{"formula": "Br2 Ca1 H4 O2", "sg": "C2/m, #12", "xc": "PBEsol", "median of the energy distribution of optical transitions [eV]": 8.723}
{"formula": "Ba1 Ge1 N2", "sg": "I4̄2d, #122", "xc": "r2SCAN50", "median of the energy distribution of optical transitions [eV]": 11.00}
{"formula": "Ga1 O5 Sr1 Ta1", "sg": "C2/c, #15", "xc": "HSE06", "median of the energy distribution of optical transitions [eV]": 10.91}
{"formula": "Zn4SSe3", "sg": "Cm", "xc": "PBEsol", "median of the energy distribution of optical transitions [eV]": 5.486}
{"formula": "Cr1 In2 O6", "sg": "I4̄2m, #121", "xc": "evGW0@PBEsol", "median of the energy distribution of optical transitions [eV]": 7.527}
{"formula": "AgBC4N4", "sg": "P-43m", "xc": "B1WC", "median of the energy distribution of optical transitions [eV]": 9.674}
{"formula": "Hf1 Pt1 S8 Ti1 Zr1", "sg": "P2/m, #10", "xc": "PBEsol0", "median of the energy distribution of optical transitions [eV]": 4.997}
{"formula": "In2AlGaO6", "sg": "Cm", "xc": "DD-r2SCANH", "median of the energy distribution of optical transitions [eV]": 12.49}